Crystal, Space group, System, Functional, Remark, Result
Al2NP, R3m, -, PBE, without LO-TO splitting, highest zone-center phonon frequency 631 cm-1
KLaZr2O6, I-42m, -, PBE, -, hole mass (harmonic mean over directions) 1.363 m_e
ZnFeNiO4, Imma, -, PBE, -, lattice constant a 5.804 Å; lattice constant b 5.826 Å; lattice constant c 8.360 Å; density 5.731 g/cm³; mean distance to the nearest neighbour 1.923 Å; shortest distance from Ni to its first shell of neighbours 1.976 Å
TaSbSe5, I4mm, -, SCAN, doubtful: it includes the strain energy of another functional's geometry, formation energy 0.09 eV/atom
TiCoAl2, P4/mmm, -, PBEsol, -, computed band gap 0.00 eV
Bi5Sb3Te12, Pm, -, GFN1-xTB (tight binding), doubtful: it relaxed to a cell whose proportions differ from the given one's by over 8%; without LO-TO splitting, highest zone-center phonon frequency 195 cm-1
Mo2PtNi, Pmmm, on the lattice of Fe2PtNi, LDA, -, density of states within about 0.2 eV of the Fermi level 0.762 states/eV per atom; mean Fermi velocity 3.842 10⁵ m/s
BiAlPAs, Pmm2, -, SevenNet-0 (machine-learned potential), -, lowest optical phonon at the zone centre (negative if imaginary) 60.47 cm⁻¹